Compound  Space group  System  Theory  Remark  Result
CH3O adsorbed on Ir(211)  -  1.09 nm² cell  rev-vdW-DF2  the surface itself rearranges  work function at a coverage of 12.8 per nm² 4.12 eV; adsorbate Bader charge, averaged over the adlayer, at 12.8 adsorbates/nm² -0.41 e
anatase titanium(IV) oxide  -  Cu_Ti, charge -1, spin 1, about D2d symmetry, nucleus: Cu with 6 O at 1.96 to 1.99 Å, part of the defect and with the most spin  r2SCAN on HSE06 geometries  transition-metal guests' couplings missed their lab check; the orbital term is left out, and may be large  ⁶³Cu anisotropic hyperfine constant b (A∥ = a + 2b) -3.53 MHz
gas-phase oxidative addition Rh(C2H4)Cp + HCl → RhH(C2H4)CpCl  -  -  PW6B95-D3(BJ)//ωB97X-D3(BJ)  the same calculation in ωB97M-V missed its lab check on transition metals' reaction enthalpies  ΔrH(298 K) -124.7 kJ/mol
NH2NH/Ru(0001) with 1.3 EtCp nm⁻² preadsorbed  -  1.59 nm² cell  RPBE//rev-vdW-DF2  the same calculation in rev-vdW-DF2 missed its lab check on clean surfaces  E_form using NH3 gas and H2 gas as references 1.31 eV
rutile tin(IV) oxide  P4_2/mnm  vanadium dopant on a Sn site, charge +1, no free-carrier scattering, averaged over directions  r2SCAN + T-matrix and Boltzmann transport  this method missed its lab check on dopants that give free carriers; the defect's scattering is probably a little low; the change in the bonds probably reaches beyond the atoms calculated  concentration of defects at which the phonon thermal conductivity at room temperature falls by 10% 3.3e+19 cm^-3; concentration of defects at which the phonon thermal conductivity at room temperature falls by 50% 5.1e+20 cm^-3
reaction Co(iPr-dad)2(g) → Co(s) + 10/3 CH3CHCH2(g) + 4 HCN(g) + 2 CH4(g)  -  iPr-dad: 1,4-diisopropyl-1,4-diazabutadiene  optB88-vdW//rev-vdW-DF2  this method missed its lab check, putting depositions too far uphill  reaction energy (electronic) 6.10 eV; ΔrG at 200 °C, pi = 1 bar for every gas -1.36 eV; ΔrG at 300 °C, pi = 1 bar for every gas -2.75 eV; ΔrG at 400 °C, pi = 1 bar for every gas -4.13 eV
HCOOH adsorbate on a bare β-Mo2N(001) slab  -  coverage 0.69 per nm², intact  r2SCAN+rVV10  this method missed its lab check; the surface is metastable, as it has a lower form  ΔE_ads (negative means binding) -1.96 eV
interfacial Mg at coincident Mo(110)/Ru(0001)  -  one solute atom per 1.05 nm², matched at 15:16 surface cells, rotated by 24.7°, Ru strained by 3% and 0.9%  DFT (r2SCAN)  this method missed its lab check; an idealized interface, with no sites tried inside the Ru  Δ(2γ_int) per solute atom in the Rice-Wang model, solute on the Ru fracture surface (negative = embrittling) -1.18 eV; W_sep(segregated) − W_sep(clean), solute on the Ru free surface -0.18 J/m^2
low-density a-InGaZnO4 model with ρ = 4.75 g·cm⁻³  -  In atom (bonded to 5 O; 2.80 Å from the defect) at interstitial H (charge -1; as a hydroxyl; nearest metals Ga at 2.5 Å, Zn at 2.7 Å, In at 2.8 Å, In at 3.1 Å and In at 3.1 Å)  DFT (r2SCAN)  not checked against measurements; a learned potential made the glass; metals trap two of the electrons, and in HSE06 such forms are almost never as stable as charge +1; includes a lasting rearrangement of the glass; without the cell's charged background, about 0.2 eV higher per unit of positive charge; with the core hole its sign may differ  initial-state ΔBE(In 1s) vs. the In mean in the defect-free film 0.37 eV; In 1s BE shift (initial state only, same atom, defective minus pristine) 0.19 eV
a-InZnO (In:Zn = 1:3)  -  O atom (bonded to 3 In and 1 Zn at 1.99 to 2.36 Å), defect-free, quenched sample 4  r2SCAN with semicore states  such values missed their lab check; a learned potential made the glass; the sign means little, as η is near 1  ¹⁷O quadrupole coupling constant (C_Q) -2.05 MHz
bare Pnma-NiSi(010) (shortest cell edge along b)  -  Si atom (bonded to 3 H and Cl, and to Si of the surface) of intact adsorbed SiH3Cl, coverage 0.89 per nm²  RPBE ΔSCF on r2SCAN+rVV10 geometries  its lab check passed, but had no case like this; the thin slab distorts; the surface is metastable, as it has a lower form; partly dissociated, with a bond stretched by over 18%; at best metastable, as a reacted form is lower  binding energy Eb of the silicon 2p3/2 level with respect to the Fermi energy after calibration to one experimental line 100.16 eV; Si 2p3/2 chemical shift referenced to the substrate's own Si 2p3/2 line 0.48 eV
gas-phase dissociation AcOnBu → CH3CH2CH2CH2O + CH3CO  -  parent molecule: butyl acetate  ωB97M-V//ωB97X-D3(BJ)  not checked against measurements  bond strength (BDE, 0 K) 4.19 eV
cleavage of the Ga–Sb bond by HF in water for the GaCl2(H2O)-SbH2 cluster model of GaSb  -  3 further explicit waters, etchant at 1 mol/L, a path on which the metal first binds the new group  LC-ωPBE-D3(BJ)/SMD//B3LYP-D4  this method missed its lab check; the change with temperature is unreliable; the metal has fewer neighbors than in many solids, so may react far more easily than its film; the metal may hold too few waters; ωB97M-V's barriers on metals are below measured ones  common logarithm of the transition-state theory (TST) rate per bond per second in 1 molar etchant at 80 °C 2.1
α-cristobalite SiO2(101) surface with a single-silanol density of 4.9 nm⁻²  -  reaction O-H* + SiH3(NSi2H6) → O-SiH3* + disilazane (first ligand exchange), 1.63 nm² cell  ωB97M-V//r2SCAN+rVV10 with a CCSD(T) cluster correction  r2SCAN+rVV10 missed its lab check on barriers  Ea from the adsorbed state 0.86 eV; TS energy vs. separated reactants 0.34 eV; backward barrier from the adsorbed products 1.31 eV; overall reaction barrier, maximum energy rise from any state to a subsequent state, including product desorption 0.86 eV
diamond cubic elemental silicon  -  (N_Si + N_i) complex, charge 0, C2 symmetry, atom: the other of the defect's two N, with 3 Si as neighbours  DFT (r2SCAN)  -  Einstein frequency along the stiffest axis (all other atoms fixed) 720 cm^-1; Einstein-oscillator wavenumber ν̃_E for one atom vibrating along its second-stiffest axis in an otherwise rigid lattice 646 cm^-1; Einstein wavenumber along the softest principal axis (all other atoms fixed) 311 cm^-1
hafnium zirconate  P-1  Au_Hf, an ordered alloy  hybrid DFT (HSE06)  spin-orbit coupling matters here, and is left out; less sure for a partly filled d or f shell; a charge may not be stable; the host's gap may be too narrow  (2−/1−) CTL above the VBM 3.34 eV; (2−/1−) CTL below the CBM 2.11 eV; (3−/2−) CTL above the VBM 3.49 eV; (3−/2−) CTL below the CBM 1.96 eV
beta-gallium sesquioxide  -  Mg_Ga, charge 0, spin 1/2, on the Ga site with 6 O at a mean 2.00 Å, about C1 symmetry, nucleus: Mg with 6 O at 1.98 to 2.15 Å, part of the defect, 2.15 Å from the atom with the most spin  hybrid DFT (HSE06)  the isotropic part lacks core polarization  isotropic HFCC of magnesium-25 1.95 MHz; dipolar hyperfine constant b(²⁵Mg) with A∥ = a + 2b -0.28 MHz
reaction intermediate of NiCl2 + AlH3 → NiHCl + AlH2Cl (ligand exchange, gas phase)  -  triplet, with both the old and the new bonds  ωB97X-D3(BJ)  -  entropy with respect to the infinitely separated reactants (298 K, 1 bar) -131.0 J/(mol K); Ni···Al separation in the additional bonding contact between the reactants 2.31 angstrom; Ni-Al Mayer bond order (extra bond between the reactants) 0.50; Ni···H separation in the additional bonding contact between the reactants 1.72 angstrom; Ni-H Mayer bond order (extra bond between the reactants) 0.41; Hirshfeld charge of the first reactant fragment -0.14 e
gas-phase dissociation ReO2Me → ReO2 + CH3  -  -  CCSD(T)//ωB97X-D3(BJ)  not checked against measurements; some of this molecule's thresholds have a large triples correction  bond strength (BDE, 0 K) 3.39 eV
production of CF3⁻ plus SnH2 by dissociative attachment of a free electron to vapor-phase SnH2(CF3)  -  -  r2SCAN-D4//ωB97X-D3(BJ)  not checked against measurements  thermochemical reaction threshold ΔE(0 K) 0.14 eV
the gas-phase reaction MoO2F2 → MoOF2 + O  -  -  CCSD(T)//PBE0-D3(BJ)  not checked against measurements  DH_298 (bond dissociation enthalpy) 614.5 kJ/mol
elemental barium  Cmcm  r2SCAN structure, axes a < c < b  PBEsol + Boltzmann transport with a constant mean free path  the same calculation in r2SCAN missed its lab check; the structure isn't fully relaxed; the lattice has imaginary phonons at 295 K in one or more functionals  1/(e·abs(mean RH)) at 295 K 0.524 ×10²² cm⁻³; μ_Hall/ℓ (T = 295 K, MFP ℓ in nm) 3.62 cm²/(V s)
reaction in which H2PO4⁻ helps water split the Si–N bond of the silicon nitride model fragment Si(OH)3-NH2 in an aqueous medium  -  3 further explicit waters, etchant at 1 mol/L, an alternative to the lowest path found, associative path  PBE0-D3(BJ)/SMD//B3LYP-D4  this method missed its lab check; ωB97M-V's Si-N barriers are far below those from measured etch rates  Δ‡G at 25 °C (greatest increase from the reactants or any preceding local minimum) 55.7 kJ/mol
amorphous 1:1:2 indium-gallium-zinc oxide  -  O atom (bonded to 1 Ga and 2 Zn at 1.83 to 1.98 Å), defect-free, quenched sample 2  DFT (r2SCAN)  such values missed their lab check; a learned potential made the glass  ¹⁷O quadrupole coupling constant (C_Q) 4.19 MHz; EFG asymmetry parameter η 0.72
W adatom on Si-terminated W5Si3-type W5Si3(110)  -  ideal cut  RPBE  not checked against measurements; its lowest form is W on Si's site plus Si adatom; uses lower magnetic states in which it wasn't relaxed; another, rearranged cut of this plane is lower  E_form^eff (T = 300 °C, vs. bulk crystal at exact stoichiometry) 0.97 eV
SiClCH2CHCH2* → CH2CHCH2* + SiCl* on Ni-terminated δ-Ni2Si(100) (b < a < c)  -  -  RPBE//rev-vdW-DF2  the surface itself rearranges  activation energy from the adsorbed reactant 0.63 eV
amorphous HfO2 with 6.7 OH per nm²  -  tetrakis(dimethylamido)hafnium adsorbed on a full inhibitor layer of 3-hexyne (bound by hexyne + H* → C6H11*; 2.5 per nm²), 1.19 nm² cell  HSE06-D3(BJ)//r2SCAN+rVV10  not checked against measurements; one patch of a glass that a learned potential made  molecular E_ads, negative for exothermic adsorption -0.79 eV
[Au(S2O3)(H2O)]⁻ in aqueous solution  -  linear, singlet, ligand bound by 1 S; ligand, in any protonation state: thiosulfate  B3LYP-D4/C-PCM with no outer waters  -  highest vibrational wavenumber in the harmonic approximation 3794 cm^-1
H2S on θ = 0.5 ML O (threefold hollows, 2×1) on W(110)  -  coverage 0.88 per nm², intact  RPBE  at best metastable, as a reacted form is lower in r2SCAN+rVV10  closest bonding distance of adsorbate S to surface W 2.64 angstrom
Ca-doped Sr3Ti2O7 (Ruddlesden-Popper phase, 2 Sr replaced per 2 formula units)  -  lowest arrangement found, stress-free, space group Cc, the ideal Ruddlesden-Popper cell's axes a ≤ b  DFT (PBEsol)  the same calculation in PBEsol on the r2SCAN+rVV10 structure missed its lab check  optical dielectric constant along the a axis 5.46; ε∞ along b 5.46; clamped-ion dielectric constant in the c direction 5.24
amorphous 2:1:1 indium-gallium-zinc oxide  -  In atom (neighbours O at 2.18, 2.21, 2.27, 2.32, 2.34 and 2.45 Å; nearest metal Zn at 3.03 Å; 4.38 Å from the defect) at an O vacancy (charge +1; the missing O was bonded to 1 In and 2 Ga; nearest metals Ga at 1.8 Å, In at 2.0 Å, Ga at 2.2 Å, Zn at 3.4 Å and In at 3.6 Å)  HSE06 on r2SCAN geometries  a learned potential made the glass; this form is never the stable one in HSE06  s-like net spin within the atom's PAW radius 0.004 electrons; p component of the local spin magnetization in the PAW sphere 0.001 electrons; nd↑ − nd↓ in the atom's PAW sphere 0.000 electrons
reaction NH3* → NH2* + H* on Si-terminated ZrSi2(021) (axes c < a < b)  -  -  harmonic transition-state theory on optB88-vdW//rev-vdW-DF2  the same calculation in rev-vdW-DF2 missed its lab check on barriers  log10(kf/s⁻¹) at 200 °C 4.5; log10(kf/s⁻¹) at 300 °C 5.9; log10(kf/s⁻¹) at 400 °C 6.8; log10 of the reverse rate constant in s⁻¹ at 300 °C, per site at unit coverages -4.0; log10 of the reactive sticking probability at 300 °C -2.3